Simulation summary

RPA+ on r2SCAN's orbitals predicts that a neutral Cl vacancy in LiCl (rock-salt, charge 0, unpaired electrons: 1) (remark: this method missed its lab check) has an E_form vs. ½ Cl2(g) of 5.18 eV.
r²SCAN gives the (11-20) face of hexagonal InLaO3 in P63/mmc, No. 194 (outermost layer InLaO3, subsurface InLaO3) a surface energy γ of 0.99 J m-2.